Simulation summary

HSE06 on r2SCAN geometries gives an O atom (bonded to 3 Ga at 1.85 to 1.94 Å) in amorphous In-Ga oxide (In:Ga = 1:5) (defect-free, quenched sample 3) (remark: such values missed their lab check; a learned potential made the glass) a NQCC C_Q for ¹⁷O of 6.32 MHz.
LAK on r2SCAN geometries predicts that an O atom (bonded to 2 In and 2 Zn; 3.25 Å from the defect) at interstitial H (charge -1; as a hydroxyl; nearest metals In at 2.5 Å, In at 2.5 Å, In at 2.7 Å, Zn at 2.8 Å and In at 2.9 Å) in a-In-Zn-O (cation ratio In:Zn = 1:1) (remark: such values missed their lab check; a learned potential made the glass; it may ionize in a larger cell; metals trap two of the electrons, and in HSE06 such forms are almost never as stable as charge +1) has a NQCC C_Q for ¹⁷O of 2.29 MHz.
LAK on r2SCAN geometries predicts that an O atom (bonded to 4 In; to 3 In without the defect; 3.64 Å from the defect) at interstitial H (charge +1; as a hydroxyl; nearest metals In at 2.6 Å, In at 2.7 Å, In at 2.7 Å, Zn at 2.9 Å and Ga at 2.9 Å) in amorphous In-Ga-Zn-O (In:Ga:Zn = 5:1:6) (remark: such values missed their lab check; a learned potential made the glass; includes a lasting rearrangement of the glass; the sign means little, as η is near 1) has a NQCC C_Q for ¹⁷O of -2.38 MHz.
LAK on r2SCAN geometries gives an O atom (bonded to 2 In and 2 Ga; 2.76 Å from the defect) at an O vacancy holding one H (charge +1; as H on metal; the missing O was bonded to 2 In and 2 Ga; nearest metals In at 2.1 Å, Ga at 2.2 Å, Ga at 2.4 Å, In at 2.5 Å and Zn at 2.9 Å) in amorphous In-Ga-Zn oxide (In:Ga:Zn = 2:3:1) (remark: such values missed their lab check; a learned potential made the glass) a NQCC C_Q for ¹⁷O of 2.46 MHz.
LAK on r2SCAN geometries predicts that an O atom (bonded to 3 Ga; 2.65 Å from the defect) (the higher in coupling of 2 such) at an O vacancy holding one H (charge +1; as H on metal; the missing O was bonded to 3 Ga; nearest metals Ga at 1.9 Å, Ga at 1.9 Å, Ga at 2.2 Å, Ga at 3.2 Å and Ga at 3.4 Å) in Ga₂O₃ with an amorphous structure (remark: such values missed their lab check; a learned potential made the glass) has a NQCC C_Q for ¹⁷O of 6.91 MHz.
LAK on r2SCAN geometries gives an O atom (bonded to 2 Ga and 2 Zn; 3.28 Å from the defect) at interstitial H (charge -1; as H on metal; nearest metals Zn at 1.6 Å, Ga at 1.9 Å, Ga at 2.9 Å, Ga at 2.9 Å and Ga at 3.0 Å) in a-Ga-Zn-O (cation ratio Ga:Zn = 2:1) (remark: such values missed their lab check; a learned potential made the glass; usually not the lowest form at this charge) a NQCC C_Q for ¹⁷O of 1.83 MHz.
LAK on r2SCAN geometries gives an O atom (neighbours Ga at 1.86 Å (which has 4 O), Zn at 2.05 Å (5 O), Zn at 2.06 Å (4 O), In at 2.20 Å (5 O); 2.38 Å from the defect) at an O vacancy with one H 2.7 Å away (charge -1; as H on metal; the missing O was bonded to 1 In and 2 Zn; the metals nearest to the vacant site are Zn at 1.2 Å, Zn at 1.8 Å, In at 2.3 Å, Ga at 2.9 Å and Ga at 2.9 Å) in amorphous InGaZnO4 (remark: such values missed their lab check; a learned potential made the glass; metals trap two of the electrons, and in HSE06 such forms are almost never as stable as charge +1; the sign means little, as η is near 1) a NQCC C_Q for ¹⁷O of 1.13 MHz and a η_Q of 0.83.
LAK on r2SCAN geometries gives an O atom (of a hydroxyl; neighbours Ga at 1.87 Å (which has 4 O), Ga at 2.20 Å (5 O), Ga at 2.31 Å (5 O); H at 1.008 Å; 1.01 Å from the defect) at interstitial H (charge +1; as a hydroxyl; nearest metals Ga at 2.2 Å, Ga at 2.4 Å, Ga at 2.7 Å, Ga at 2.7 Å and Ga at 2.8 Å) in a-In-Ga-O (cation ratio In:Ga = 1:2) (remark: such values missed their lab check; a learned potential made the glass; includes a lasting rearrangement of the glass; the sign means little, as η is near 1) a NQCC C_Q for ¹⁷O of 4.48 MHz and a η_Q of 0.95.
LAK on r2SCAN geometries gives an O atom (bonded to 4 In; 3.18 Å from the defect) at an O vacancy with one H 2.1 Å away (charge -1; as H on metal; the missing O was bonded to 3 In and 1 Zn; the metals nearest to the vacant site are In at 1.6 Å, In at 1.8 Å, Zn at 2.4 Å, In at 2.8 Å and In at 3.5 Å) in amorphous In-Ga-Zn-O (In:Ga:Zn = 10:1:1) (remark: such values missed their lab check; a learned potential made the glass; it may ionize in a larger cell; metals trap two of the electrons, and in HSE06 such forms are almost never as stable as charge +1; the sign means little, as η is near 1) a NQCC C_Q for ¹⁷O of 1.27 MHz.
HSE06 on r2SCAN geometries predicts that an O atom (bonded to 1 In and 2 Ga; 3.48 Å from the defect) at an O vacancy holding one H (charge +1; as H on metal; the missing O was bonded to 1 In and 2 Ga; nearest metals Ga at 2.0 Å, In at 2.1 Å, Ga at 2.2 Å, Ga at 3.1 Å and In at 3.6 Å) in amorphous In-Ga-Zn-O (In:Ga:Zn = 1:4:1) (remark: such values missed their lab check; a learned potential made the glass) has a NQCC C_Q for ¹⁷O of 5.52 MHz.
DFT-r2SCAN predicts that an O atom (bonded to 2 In and 1 Ga; 3.91 Å from the defect) at interstitial H (charge +1; as a hydroxyl; nearest metals In at 2.4 Å, In at 2.6 Å, In at 2.6 Å, In at 2.8 Å and In at 2.9 Å) in a-In-Ga-O (cation ratio In:Ga = 3:1) (remark: such values missed their lab check; a learned potential made the glass) has a NQCC C_Q for ¹⁷O of 5.56 MHz and a η_Q of 0.48.
HSE06 on r2SCAN geometries predicts that an O atom (bonded to 3 In and 1 Zn; 3.97 Å from the defect) at an O vacancy holding one H (charge +1; as H on metal; the missing O was bonded to 3 In; nearest metals In at 2.0 Å, In at 2.1 Å, In at 2.3 Å, Zn at 2.8 Å and Ga at 3.3 Å) in amorphous In-Ga-Zn oxide (In:Ga:Zn = 3:1:1) (remark: such values missed their lab check; a learned potential made the glass; includes a lasting rearrangement of the glass) has a NQCC C_Q for ¹⁷O of 1.62 MHz.